Computed values

According to r2SCAN+D3(BJ), Sr2H4SeS3 (Cm, #8) (-3% [001] uniaxial strain) (remark: without LO-TO splitting) has a highest zone-center phonon of 2686 cm-1.
At the PET-MAD-S 1.6 (machine-learned potential) level, In3Al2NAs4 (R3m, #160) (remark: without LO-TO splitting) shows a highest zone-center phonon of 517 cm-1.
At the SevenNet-l3i5 (machine-learned potential) level, BaV2F6 (P-31m) (remark: not the ground state; without LO-TO splitting) shows a highest zone-center phonon of 388 cm-1.
According to HSE06 hybrid DFT, Ti3Cu3SiGe2 (P-62m, #189) (remark: without LO-TO splitting) has a highest zone-center phonon of 384 cm-1.
At the r2SCAN meta-GGA level, δ-AuSn (P63/mmc) (remark: without LO-TO splitting) shows a highest zone-center phonon of 158 cm-1.
According to r2SCAN meta-GGA, TiMn2Ga intermetallic (Fm-3m, #225) (lattice parameters set to WMn2Ga values) (remark: doubtful; without LO-TO splitting) has a highest zone-center phonon of 248 cm-1.
According to r2SCAN meta-GGA, CoPdNi4 (P3m1) (remark: without LO-TO splitting) has a highest zone-center phonon of 287 cm-1.
According to HSE06 hybrid DFT, TiMo2Ru (F-43m) (at 9 GPa) (remark: without LO-TO splitting) has a highest zone-center phonon of 276 cm-1.